First-principles data

## HfZrO4 [Pc], Sr on Hf's site next to Ti on Hf's site, polar orthorhombic phase, Hf and Zr in alternate (001) planes, charge -1, spin 1/2, about C1 symmetry, nucleus: Sr with 8 O at 2.33 to 3.02 Å, part of the defect, 2.33 Å from the atom with the most spin
DFT-HSE06 results
remark: this charge is never the stable one; the sign means little, as η is near 1
⁸⁷Sr quadrupolar coupling constant CQ: -34.4 MHz
EFG asymmetry parameter η: 0.97